Calculated properties

The (001) face of GaAlS<sub>3</sub> (#12) (20.6 Å thick) was studied in DFT (PBE), where its surface energy per unit area equals 0.56 J/m². Measurements on HfO2 (monoclinic, P21/c) find a formation enthalpy of -1144.7 kJ/mol (298 K). Within rSCAN, ferroelectric orthorhombic hafnium oxide (remark: doubtful: it includes the strain energy of another functional's geometry) is found to have an enthalpy of formation of -3.93 eV/atom. A (0001)-oriented film of titanium (Ti) (~9 Å thick, outermost Ti replaced by Ag) was studied in DFT (PBEsol), where its work function equals 3.95 eV. A Sn-on-Ga substitution (Sn<sub>Ga</sub>) (next to 1 Ga and 3 Te) in InGa<sub>3</sub>Te<sub>2</sub>Se<sub>2</sub> (#156) (on 1 of 12 sublattice sites) was studied in PET-OMat-S+D3(BJ) (machine-learned potential), where its ΔE<sub>sub</sub> equals 0.68 eV. B<sub>8</sub>As<sub>4</sub>Bi<sub>3</sub>Sb (#119) was studied in DFT (PBE), where its volume per atom equals 16.9 Å³ per atom. A N-on-O substitution (N<sub>O</sub>) (next to 2 Ga) in InGaO<sub>3</sub> (#155) (on 1 of 24 sublattice sites) was studied in DFT (PBEsol), where its ΔE<sub>sub</sub> equals 4.65 eV. Ba2ZrTiO6 (Fm-3m) was studied in DFT (PBEsol), where its volume per atom equals 13.6 Å³ per atom. The (110) face of MoNiSi (#216) (5.9 Å thick) was studied in DFT (r2SCAN) (remark: doubtful: it includes the strain energy of another functional's geometry), where its surface energy per unit area equals 1.88 J/m². A neutral vacancy on the C sublattice (V<sub>C</sub>) (site 3 of 3) in Ta<sub>3</sub>Ti<sub>2</sub>C<sub>5</sub> (#12) (periodic cell with 30 atoms) was studied in DFT (PBEsol), where its mean radial shift ⟨Δr⟩ of the defect's first neighbours (negative if inward) equals 0.084 Å and its maximum host-atom displacement Δr<sub>max</sub> equals 0.088 Å. Within DFT (r2SCAN), LaFe<sub>4</sub>Sb<sub>12</sub> (#204) is found to have a max. atomic spin moment m<sub>s</sub> of 0.530 μ_B. NaLi6Sc (R-3m) was studied in DFT-LDA, where its DOS within ~0.4 eV of E<sub>F</sub> equals 0.815 states/eV per atom. Mg substituting for Sc (site 1 of 2) in Sc2InAlO6 (R3) (1 in 8) was studied in HSEsol, where its theoretical width of the largest electronic gap close to E<sub>F</sub> equals 5.167 eV, its theoretical HOMO-LUMO energy gap ΔE<sub>HL</sub> equals 0.000 eV, its net magnetic moment of the simulation cell (spin only) equals 1 μ_B and its max. atomic spin moment m<sub>s</sub> equals 0.105 μ_B. Within DFT (PBEsol), the (11-20) surface of InGaNSb (R3m) (5.8 Å film) is found to have a surface energy per unit area of 0.50 J/m². Al<sub>3</sub>NPAs (#156) was studied in DFT (PBE), where its theoretical HOMO-LUMO energy gap ΔE<sub>HL</sub> equals 0.000 eV. Within RPBE, a neutral vacancy on the Si sublattice (V<sub>Si</sub>) (4-fold site) in Si<sub>2</sub>CGe (#160) (periodic cell with 28 atoms) is found to have a DOS within ~0.4 eV of E<sub>F</sub> of 0.147 states/eV per atom. Measurements on Hf2Cu (I4/mmm) find a = 3.17, c = 11.133 Å (MoSi2 type). Within DFT (r2SCAN), MoSi2-type Hf<sub>2</sub>Cu (#139) is found to have a unit-cell parameter a of 3.150 Å and a c of 11.15 Å.